First-principles data

* Y2Rh4GaSi3 (P-4m2): r2SCAN Y 4d orbital occupancy per atom 2.0, occupied Y 4d band center relative to the Fermi level -2.80 eV, Rh 4d orbital occupancy per atom 8.4, occupied Rh 4d band center relative to the Fermi level -3.19 eV, Ga 4s orbital occupancy per atom 1.1, occupied Ga 4s band center relative to the Fermi level -7.27 eV